We ran GGA-PBE on a free-standing 2D crystal of Zr₂SSe₃ and found that its mean distance to the nearest neighbour is 2.626 Å, its height between the outermost atoms is 3.379 Å, its lattice constant a is 3.668 Å, its lattice constant b is 6.348 Å and its mean distance from the Zr site to its 6 nearest neighbours is 2.692 Å.
When Zn₂SnGeO₆ (R3) (+0.8% biaxial strain in the (0001) plane) is calculated with GGA-PBEsol, the energy relative to the unstrained cell is 1.500 meV/atom and the mean in-plane stress, positive in tension is 3.114 GPa.
When MoP (P-6m2) (+2.4% biaxial strain in the (0001) plane) is calculated with GGA-PBEsol, the density of states within about 0.2 eV of the Fermi level is 0.453 states/eV per atom, the mean Fermi velocity is 5.558 10⁵ m/s, the energy relative to the unstrained cell is 18.96 meV/atom and the mean in-plane stress, positive in tension is 8.710 GPa.
We ran MACE-MPA-0 (machine-learned potential) on carbon (Fd-3m) (-3% biaxial strain in the (001) plane, other dimensions held) and found that its energy relative to the unstrained cell is 32.77 meV/atom and its mean in-plane stress, positive in tension is -33.39 GPa.
We ran GGA-PBEsol on rutile magnesium fluoride (+1% biaxial strain in the (001) plane) and found that its strain normal to the (001) plane is -0.616 %.
When yttrium scandium titanium oxide (Y₂ScTiO₆) (I4/m) is calculated with GGA-PBE, the volume is 12.0 Å³/atom.
When Ca2ZrTiO6 (P4/mmm) is calculated with r²SCAN, the lowest optical phonon at the zone centre (negative if imaginary) is -200.4 cm⁻¹.
When intermetallic CaZn₅ (P6/mmm) is calculated with GGA-PBEsol, the density of states within about 0.2 eV of the Fermi level is 0.317 states/eV per atom.
When Ga₃PAsSb (Imm2) is calculated with r²SCAN, the mean electron effective mass is 0.06 m_e.
We ran LDA+U on AgFeC2O6 (R-3) (remark: not the ground state) and found that its largest spin moment on one atom is 4.228 μB.
We ran SevenNet-0 (machine-learned potential) on MgCd3S2Se2 (Amm2) (-1.2% biaxial strain in the (010) plane) and found that its energy relative to the unstrained cell is 1.651 meV/atom and its mean in-plane stress, positive in tension is -0.781 GPa.
When In₂PAs (R3m) (+1.2% biaxial strain in the (0001) plane) is calculated with PW91 (remark: doubtful: it includes the strain energy of another functional's geometry), the energy relative to the unstrained cell is 3.922 meV/atom.
We ran GGA-PBE on intermetallic RuCo₂Pd (P4/mmm) (remark: doubtful) and found that its net magnetic moment is 0.00 μB/atom.
We ran WC on LiFeBiNbO₆ (Pm) (remark: doubtful) and found that its mean electron effective mass is 1.36 m_e.
We ran PET-OMAD-S+D3(BJ) (machine-learned potential) on cristobalite-like boron arsenate (+3% uniaxial strain along [110]) and found that its energy relative to the unstrained cell is 2.549 meV/atom and its uniaxial stress, positive in tension is 2.222 GPa.
When Si3CSn2 (P3m1) is calculated with GGA-PBEsol, the formation energy is 0.37 eV/atom.
We ran r²SCAN on TiTaWSi6 (P2) and found that its volume is 13.9 Å³/atom.
When SiSn (P63mc) (-0.5% biaxial strain in the (0001) plane) is calculated with CHGNet 0.3.0 (machine-learned potential) (remark: without LO-TO splitting), the highest zone-center phonon frequency is 299 cm-1.
We ran RPBE on Si₃P₄ (P6₃/m) (at 3 GPa) and found that its volume is 21.3 Å³/atom.
When AlB3P4 (P-6m2) is calculated with r²SCAN, the theoretical smallest direct gap is 0.771 eV.
We ran SevenNet-0 (machine-learned potential) on scandium aluminum nitride (ScAlN₂) (P3m1) and found that its lowest optical phonon at the zone centre (negative if imaginary) is 176.5 cm⁻¹.
We ran PBE+D3(BJ) on TiSnS₃Se (P3m1) and found that its volume is 21.3 Å³/atom.
We ran GGA-PBEsol on Mg3Cd2O5 (I4/mmm) and found that its density is 5.633 g/cm³, its mean distance to the nearest neighbour is 2.159 Å, its lattice constant a is 3.165 Å, its lattice constant c is 22.23 Å and its mean distance from the Cd site to its 6 nearest neighbours is 2.254 Å.
When calcium chromium oxide (Ca₄Cr₇O₁₆) (Fmm2) is calculated with r²SCAN, the largest spin moment on one atom is 2.740 μB.